Calculated properties

1. Hf2CO [R-3m], Ti substituting for Hf, 1 in 14: DFT (r2SCAN) average DOS within approximately ±0.4 eV of the Fermi level 0.271 states/eV per atom